Computed values

Crystal  System  Theory  Remark  Result
gaseous HfF(NH2)  name: amidofluorohafnium  ωB97M-V//ωB97X-D3(BJ)  -  Hf 5d share of the extra electron's orbital in the relaxed anion 90 %; share of the extra electron's orbital in the relaxed anion that lies outside the free atoms' occupied shells 9 %; root-mean-square radius of the extra electron's orbital in the relaxed anion 1.7 Å
single Cl-for-O substitution in an amorphous oxide with cation composition In:Ga:Zn = 3:2:1  in place of O that had bonds to Ga (1.89 Å), Zn (1.94 Å) and In (2.18 and 2.49 Å), n-type limit (EF at CBM), ½Cl2 and ½O2 reservoirs  HSE06  a learned potential made the glass; not checked against measurements; one site in one model  formation energy (charge +1) 1.97 eV; formation energy (charge -1) 4.57 eV